crystal; functional; interatomic distance from gallium to the silicon atom of the leaving ligand in the reactant [Å]; Wiberg-Mayer bond order to the leaving group (total); compliance-based force constant of the bond that breaks [N/m]; q_Bader(LG), reactant (LG = leaving group) [e]; De (frozen fragment geometries) [kJ mol⁻¹]
gas-phase reaction Ga(SiH3)Cl2 → GaCl2 + SiH3; PBE0-D3(BJ); 2.382; 0.93; 146; 0.12; 288
the gas-phase reaction GaMe2(SiH3) → GaMe2 + SiH3; PBE0-D3(BJ); 2.411; 0.94; 131; -0.18; 293